Simulation summary

Ta<sub>4</sub>NbGe<sub>3</sub> [I4/mcm], spin-orbit: if heavy by Ziman's formula (on r2SCAN's electron-phonon coupling, with PBEsol's spin-orbit correction) -> temperature coefficient of the phonon-limited resistivity at 300 K (r2SCAN, with any spin-orbit correction) 0.358 % per K
MgCdTe<sub>2</sub> [P-4m2] by G0W0 with spin-orbit coupling -> calculated energy gap 2.59 eV
Cr<sub>3</sub>MoO<sub>6</sub> [R3] by r2SCAN+U -> net magnetization 0.00 Bohr magnetons per atom
CdAlSbTe [R3m] by r²SCAN -> crystal density 5.03 g/cm^3, ΔE vs. competing phases 18 meV atom⁻¹, cohesive energy of the solid 2.77 eV/atom